Crystal & Space group & System & Method & Remark & Result \\
\hline
monoclinic Bi1 In4 La3 O12 & Pm, monoclinic & - & MACE-MPA-0 (machine-learned potential) & - & volume 14.4 Å³/atom \\
CoNi7Si2Ge2 & Pm & Al substituting for Ni (next to 1 Co, 1 Ge, 7 Ni and 4 Si), 1 in 14 & r²SCAN+rVV10 & - & substitution energy 0.76 eV \\
trigonal C1 Si11 & P3m1, trigonal & B$_{\mathrm{C}}$, 1 in 4 & DFT-LDA & doubtful: it includes the strain energy of another functional's geometry & substitution energy -1.27 eV \\
Pb4SnSeTe4 & R-3m & (11-20) surface, 9.0 Å film & DFT (PBEsol) & - & electron affinity 3.95 eV \\
triclinic Au1 Br1 Ga1 I3 & P1, triclinic & - & rev-vdW-DF2 & - & electron effective mass 0.36 m_e \\
2H-WTe2 & P63/mmc & Ce substituting for W, 1 in 8 & r²SCAN+rVV10 & - & calculated gap between filled and empty levels 0.051 eV \\
Au6 Cu5 In1 & - & (001) slab, about 13 Å thick ({110} on the underlying cubic axes), with Ni for the outermost Au & r2SCAN meta-GGA & - & work function 4.78 eV \\
orthorhombic ordered In$_{0.6}$Ga$_{0.4}$Sb & F222, orthorhombic & Ge$_{\mathrm{Sb}}$ (site 3 of 3), 1 in 15 & r2SCAN meta-GGA & - & lattice constant a 6.322 Å; lattice constant b 6.333 Å; lattice constant c 32.09 Å; mean distance from the doped site to its 4 nearest neighbours 2.620 Å; change in volume per atom -1.499 % \\